Compound & Symmetry & System & Method & Density of states within about 0.2 eV of the Fermi level [states/eV per atom] \\
\hline
hexagonal CGePb2 & P63mc, hexagonal & - & DFT (PBE) & 0.406 \\
epsilon-FeSi-type NiSi & - & +1% [001] uniaxial strain & vdW-DF-cx & 0.332 \\